DFT results

According to r²SCAN, monoclinic Fe9Ge in C2/m (at 10 GPa) has an atomic volume of 11.2 A^3/atom.

According to LDA, monoclinic CdHg3O4 in Pm has an atomic volume of 14.8 A^3/atom.

At the MS0 level, rhombohedral F6PdSi in R-3m (remark: doubtful: it relaxed to a cell whose proportions differ from the given one's by over 8%) shows an atomic volume of 18.5 A^3/atom.

According to PET-OMat-S (machine-learned potential), Cu3Au-type GeMn3 has an atomic volume of 12.2 A^3/atom.